Within DFT (r2SCAN), In_Pt (next to 6 Se) in a sheet of Pt2SSe3 (1 in 12) is found to have a length of lattice vector a of 3.654 Å, a b lattice parameter of 12.73 Å, a distance between the outermost atomic planes of 2.957 Å, a mean dopant-site bond length (CN = 6) of 2.731 Å and a ΔA_atom/A_atom of 0.228 %. Within DFT-PBEsol, the (11-20) surface of Co2NiCu (R3m) (3.7 Å film) is found to have a WF of 4.51 eV.